| compound | system | method | shortest bond length Cu-Cu [Å] | longest bond length Cu-Cu [Å] | bond length Cu-Al (to the adsorbate) [Å] |
|---|---|---|---|---|---|
| clean Cu(111) surface | surface Cu atom (bonded to 9 Cu, and to Al of the adsorbate; level with the adsorbate-free surface's top heavy atom; one of 2 alike) beside intact adsorbed AlEt3, 1.14 nm⁻² coverage | r2SCAN+rVV10 | 2.48 | 2.56 | 2.59 |